Calculated properties

GdFeO3-type BiRhO3
functional: r²SCAN+rVV10
magnetization M: 0.00 Bohr magnetons per atom

Ba2ThP2S (space group P63/mmc)
functional: r²SCAN+rVV10
magnetization M: 0.00 Bohr magnetons per atom

La2InGa2 (space group Pmmm, #47)
functional: DFT-r2SCAN
magnetization M: 0.00 Bohr magnetons per atom

Cs3LuCl6 (space group P21/c, #14)
functional: DFT-HSE06
magnetization M: 0.00 Bohr magnetons per atom

barium germanate (space group Cmc21, #36)
functional: DFT-HSE06
magnetization M: 0.00 Bohr magnetons per atom

PbPdF6 (space group R-3, #148)
functional: DFT-PBEsol
magnetization M: 0.00 Bohr magnetons per atom

Sr2AsI (space group R-3m, #166)
functional: r²SCAN+rVV10
magnetization M: 0.00 Bohr magnetons per atom

Ba2BiF (space group Pnma, #62)
functional: DFT-r2SCAN
magnetization M: 0.00 Bohr magnetons per atom

LiCaPt2Cd (space group Pmmn)
functional: DFT-r2SCAN
magnetization M: 0.00 Bohr magnetons per atom

TiMoSn (space group P63/mmc, #194)
functional: DFT-r2SCAN
magnetization M: 0.00 Bohr magnetons per atom

H3B7O9 (space group P1, #1)
functional: DFT-PBE
magnetization M: 0.00 Bohr magnetons per atom

Ti4MnGa3 (space group I4/mcm, #140)
functional: DFT-r2SCAN
magnetization M: 0.04 Bohr magnetons per atom